First-principles data

[hybrid DFT (HSE06)] HfZrO4 (Pc), vacancy-H pair (Va_O–H_i), alloy with ordered site occupancies, energetically preferred defect structure taken separately for each charge (remark: not checked against measurements): ΔE^f (q = -1, E_F = E_v, hydrostatic, ΔV/V_0 = -1.5%) = 15 meV, ΔE^f (q = -1, E_F = E_v, hydrostatic, ΔV/V_0 = +1.5%) = -13 meV, formation energy at -2% (001) biaxial strain relative to the unstrained crystal, charge state -1, Fermi level at the valence band maximum = 52 meV, formation energy at +2% (001) biaxial strain relative to the unstrained crystal, charge state -1, Fermi level at the valence band maximum = -104 meV, change in defect formation energy at -1% strain under uniaxial stress along [100], charge state -1, Fermi level at the VBM = -14 meV, change in defect formation energy at +1% strain under uniaxial stress along [100], charge state -1, Fermi level at the VBM = 3 meV
[r2SCAN+rVV10] AlN(10-10), with one NH2 on each top Al and one H on each top N, band of the antisymmetric N-H stretch of weakly hydrogen-bonded NH2 bonded to Al (3 modes per cell) at the reacting site after the step N-H* + HfCl4 → N-HfCl3* + HCl, 0.9 nm² cell (remark: noisy force constants; the product may have lower forms): minimum harmonic wavenumber among the band's modes = 3547 cm^-1, position of the band's highest-lying mode in the harmonic approximation = 3553 cm^-1
[DD-r2SCAN] alpha-quartz GeO2 (P3121), vacancy-H pair (Va_O–H_i), most favourable atomic arrangement for each defect charge (remark: not checked against measurements): lowest eigenvalue of the elastic dipole tensor in charge state -1, with the Fermi level at the VBM (positive for lattice expansion) = -8.6 eV, elastic dipole P_mid (intermediate eigenvalue, positive for outward expansion of the crystal), charge -1, E_F = VBM = -1.3 eV, maximum principal elastic dipole, charge -1, E_F − E_VBM = 0 (positive for expansion) = -0.3 eV
[r2SCAN+rVV10] wurtzite Al0.75Sc0.25N doped with Si (18.8% of cation sites), charge-compensated by cation vacancies (6.25% of cation sites), fully relaxed Al24Sc12Si9N48 supercell, one special quasi-random structure: open-circuit LA velocity along c, v_L^D = 8.82 km/s
[r2SCAN+rVV10] Al(111) surface carrying 4.8 adsorbed nitrogen atoms per nm², with no termination before adsorption, in-plane supercell area: 0.83 nm2 (remark: a rebuilt layer, which a real surface needn't reach): Q_Bader (mean) of added N bound to 3 Al = -2.45 e, average N–Al distance for added N with 3 bonded Al neighbours = 1.798 Å
[HSE06 on r2SCAN geometries] reduced-density amorphous InGaZnO4 (ρ = 5.24 g cm⁻³), O atom (neighbours Ga at 1.92 Å (which has 4 O), Zn at 1.98 Å (4 O), Zn at 2.04 Å (4 O), In at 2.24 Å (4 O); 3.11 Å from the defect) at an O vacancy (charge +1; the missing O was bonded to 1 In, 1 Ga and 1 Zn; nearest metals In at 2.3 Å, Zn at 2.6 Å, Zn at 2.8 Å, Ga at 2.9 Å and In at 3.1 Å) (remark: a learned potential made the glass; it may ionize in a larger cell; this form is never the stable one in HSE06): N_s↑ − N_s↓ in the atom's PAW sphere = 0.015 electrons, p-electron spin moment of the atom within its PAW sphere = 0.052 electrons
[LAK] Al on Si's site in a stack of amorphous SiO2 between W(110) electrodes with 1.8 more O per nm², 9.5 Å from the electrode's outer plane at interface 1, in the amorphous SiO2, at a site bonded to 4 O, 8.8×10¹³ per cm² (remark: one site in one model): charge state q(E_F = E_F,electrode) = -1 e
[DFT (r2SCAN)] gallium zinc oxide (amorphous, 1 Ga per 2 Zn), O atom (bonded to 1 Ga and 2 Zn; 1.58 Å from the defect) at interstitial H (charge -1; as a hydroxyl; nearest metals Zn at 2.4 Å, Ga at 2.4 Å, Zn at 2.4 Å, Zn at 2.7 Å and Zn at 2.7 Å) (remark: not checked against measurements; a learned potential made the glass; metals trap two of the electrons, and in HSE06 such forms are almost never as stable as charge +1; without the cell's charged background, about 0.2 eV higher per unit of positive charge; with the core hole its sign may differ): initial-state ΔBE(O 1s) vs. the O mean in the defect-free film = -0.32 eV, initial-state O 1s core-level binding energy shift relative to the same atom in the defect-free structure = -0.14 eV
[RPBE//r2SCAN+rVV10] hydroxyl-terminated m-HfO2(-111) with 2.3 terminal and 2.3 bridging OH groups per nm², etch step *Hf + *OH + HBr(g) → *Hf-Br + H2O(g) (HBr turning OH into H2O), in-plane supercell area: 1.31 nm2 (remark: not checked against measurements): adsorption energy before reaction (negative if bound) = 0.04 eV, ΔE_r from isolated reactants to desorbed products = -0.46 eV, reaction energy before product desorption, relative to the separated reactants = -0.94 eV, E_des of the gaseous product = 0.48 eV
[rev-vdW-DF2] decomposition of surface-bound C2H4 to 2 surface-bound CH2 fragments on the Mo(110) facet (remark: this method missed its lab check): energy barrier for the surface reaction from the adsorbed initial state = 0.88 eV, apparent activation barrier, referenced to the gas-phase reactant = -0.91 eV
[DFT (r2SCAN)] Al3Ti (I4/mmm), antisite Ti on the Al sublattice, Al on 4d in the ideal crystal, tetragonal D0_22 polymorph: ΔV_rel, 256-site supercell = 3.9 Å^3, separation between the defect atom and its nearest Al neighbour = 2.73 Å, net atomic charge of the Ti defect atom from Bader analysis = 0.82 e
[DFT (r2SCAN)] indium zinc oxide (amorphous, 2 In per 1 Zn), Zn atom (bonded to 4 O at 1.96 to 2.10 Å), defect-free quenched configuration #2 (remark: such values missed their lab check; a learned potential made the glass): ⁶⁷Zn quadrupole coupling constant (C_Q) = 28.7 MHz, electric-field-gradient (EFG) asymmetry η = 0.20